## bare Ru(0001) slab, reaction Ru(tmm)(CO)3 → Ru(tmm)(CO)2* + CO* (Ru(tmm)(CO)3 = tricarbonyl(trimethylenemethane)ruthenium) at a full inhibitor layer of diethyl sulfide (bound by Et2S → C2H5S* + C2H5*; 2.5 per nm²), 1.57 nm² cell
r2SCAN+rVV10 results
remark: the inhibitors move aside, over an unknown barrier
shorter of the two reacting Ru-C distances at the TS: 2.49 Å
longer reacting Ru-C distance at the transition state: 2.72 Å
transition-state Ru–Ru distance between the reacting atoms: 2.73 Å

## bare Cu(111) slab, reaction Ru(tmm)(CO)3 → Ru(tmm)(CO)2* + CO* (Ru(tmm)(CO)3 = tricarbonyl(trimethylenemethane)ruthenium) at a full inhibitor layer of 1,3-diisopropylimidazol-2-ylidene (bound by IiPr → IiPr*; 1.3 per nm²), less one molecule per cell,, 1.48 nm² cell
r2SCAN+rVV10 results
Ru–C distance between the reacting atoms in the transition state: 2.52 Å
C–Cu distance between the reacting atoms in the transition state: 1.92 Å